Computed values

According to PBEsol, Xeᵢ× in ZnGdCsTe₃ (Cmcm, no. 63) (36-site supercell) has a net spin moment of the cell of 42 μB and a largest spin moment on one atom of 6.935 μB.
At the r²SCAN level, Cl substituting for Se (next to 1 Be) in MgBeSe2 (Cm) (1 in 24) shows a calculated widest gap near the Fermi level of 1.947 eV and a calculated gap between filled and empty levels of 1.099 eV.
At the r2SCAN+SOC level, the plutonium(010) surface (Fddd, no. 70) (4.1-Å-thick slab) (remark: doubtful: it includes the strain energy of another functional's geometry) shows a surface energy of 1.93 J/m².
At the PBEsol level, the Ga₃Sr₂(001) surface (Cmcm, no. 63) (4.3-Å-thick slab) shows a work function of 2.72 eV.
At the PBEsol level, La4As2SbBi (P2/m) (remark: doubtful: the average over energy may be far from the value at the Fermi level itself, and can even change the other way) shows a density of states within about 0.4 eV of the Fermi level of 0.230 states/eV per atom.
According to rev-vdW-DF2, HfTe2Cl2 (C2/m) has a volume of 27.2 Å³ per atom.
At the r²SCAN level, the (11-20) surface of Ta3AsP2 (P-6m2) (8.3 Å film) shows a density of states within about 0.2 eV of the Fermi level of 0.356 states/eV per atom.
According to PET-OMat-S (machine-learned potential), InMg₂PN₄ (Pmn2₁, no. 31) has a shear modulus (Hill average) of 79.80 GPa, a Young's modulus (Hill average) of 200.9 GPa, a Poisson's ratio (Hill average) of 0.259, a longitudinal speed of sound in a polycrystal of 7.591 km/s, a transverse speed of sound in a polycrystal of 4.332 km/s and an elastic Debye temperature of 622.2 K.